First-principles data

Formula & Space group & Case & Method & Remark & Surface energy [J/m²] \\
\hline
orthorhombic Hf2ZrCoCu2Al3 & Amm2, orthorhombic & (110)-oriented surface, d_slab = 3.7 Å & HSE & doubtful: it includes the strain energy of another functional's geometry & 2.18 \\